DFT results

| Crystal | Symmetry | System | Theory | Remark | Result |
|---|---|---|---|---|---|
| tetragonal Pt5ScSi (112) surface | P4/mmm, #123 | - | RPBE | - | ΔE_ads of undissociated CO2 at the RPBE level -0.11 eV |
| tetragonal AgCu2Ti3 | P4/nmm, #129 | - | DFT-r2SCAN | - | G-modulus 45 GPa; Young's modulus 121 GPa |
| tetragonal Ag12Te | P4/nmm, #129 | - | r2SCAN+rVV10, with faces that a learned potential relaxed and DFT didn't | - | energy of formation of a 5 nm nanocrystal based on surface slabs optimised with an ML potential instead of DFT 0.150 eV/atom |
| monoclinic Ga9Ge2SiBiAs5 (100) surface | C2, #5 | - | DFT-r2SCAN | on the GaAs side of (100), O next to Ga, H to As | dissociative adsorption barrier of gas-phase H2O (r2SCAN) 0.04 eV; r²SCAN barrier height ΔE‡ for dissociating adsorbed H2O 0.83 eV; H2O dissociation TS energy (r2SCAN) 0.04 eV; H2O dissociated-state energy with the fragments next to each other (r2SCAN meta-GGA) -0.46 eV |
| monoclinic CrNiO2 | P21/m, #11 | - | DFT-r2SCAN | - | K_0 172 GPa |
| monoclinic Mo17IrS36 | Cm, #8 | - | HSE06+D3 | - | density ρ 5.48 g/cm³; energy relative to the most stable decomposition products 68 meV per atom |
| cubic rubidium antimonide | - | - | r2SCAN+rVV10 | - | formation enthalpy -0.52 eV/atom |
| monoclinic V2O11Se3 | P21/c, #14 | - | DFT-HSE06 | - | calculated minimum direct band gap 3.35 eV; calculated electronic band gap E_g with SOC included 3.33 eV |
| monoclinic FeLaGe2O7 | C2, #5 | ion: Cu, by: interstitial, directions: 1 | a learned potential (on structures that it relaxed and DFT didn't) | - | MLIP migration barrier of interstitial Cu along the lowest-energy path 0.66 eV |
| rhombohedral PtTe | R-3m, #166 | - | DFT-r2SCAN | - | K_0 55 GPa |
| TiAl3-type InPd3 | I4/mmm, #139 | - | r2SCAN+rVV10 | - | density ρ 11.43 g/cm³; E_coh 4.50 eV/atom; DOS(E_F) 0.336 per eV per atom |
| trigonal potassium fluorogermanate | - | - | DFT-r2SCAN | - | self-trapped hole (STH) binding energy 1.75 eV; position of the hole polaron level relative to the valence band edge 4.30 eV; hole polaron migration barrier 0.00 eV |
| rhombohedral TiAlN2 | R-3m, #166 | - | DFT-r2SCAN | - | elongation of the Wulff shape 1.02; ECS flatness 1; proportion of the equilibrium particle surface occupied by the dominant facet type 98 %; area-averaged γ of the equilibrium crystal shape (ECS) 1.52 J m⁻²; nanoparticle formation energy (size 5 nm) -1.445 eV/atom; degree of sphericity of the equilibrium crystal habit 0.81 |
| NiTiF8 | P21212 | no spin | r2SCAN+rVV10 | - | atomic volume 11.4 Å³ per atom |
| hexagonal Sc3B5Bi | P-6m2, #187 | - | DFT-r2SCAN | - | atomic volume 13.2 Å³ per atom |
| Mg4CdO5 | C2/m | - | HISS | - | calculated HISS band gap 5.50 eV; calculated excess of the smallest direct bandgap over the fundamental bandgap at the HISS level 0.51 eV |
| trigonal Al4Ga2O9 | P-3c1, #165 | - | DFT-r2SCAN | - | density ρ 4.88 g/cm³; energy relative to the most stable decomposition products 14 meV per atom; E_coh 5.91 eV/atom |
| Ta3VN4 | P-6m2 | (10-11) surface | DFT-r2SCAN | - | surface energy per unit area 2.93 J m⁻² |
| triclinic NaSr2YC4N8 | P-1, #2 | - | DFT-r2SCAN | - | K_0 50 GPa |
| tetragonal RuSmGe (001) surface | I4/mmm, #139 | - | DFT-r2SCAN | - | surface energy per unit area 0.53 J m⁻² |
| monoclinic Au3PdMo7V | C2/m, #12 | - | DFT-r2SCAN | - | G-modulus 76 GPa; Young's modulus 204 GPa |
| Ba2CaB2N4 | R-3m | (11-23) surface | r2SCAN+rVV10 | may be polar | surface energy per unit area 1.20 J m⁻² |
| orthorhombic Cr2TiB4 | Immm, #71 | - | DFT-r2SCAN | - | density ρ 5.42 g/cm³; energy relative to the most stable decomposition products 53 meV per atom; E_coh 5.85 eV/atom; DOS(E_F) 0.49 per eV per atom |
| tetragonal Pt5TiSi (001) surface | P4/mmm, #123 | - | DFT-r2SCAN | - | surface energy per unit area 1.87 J m⁻² |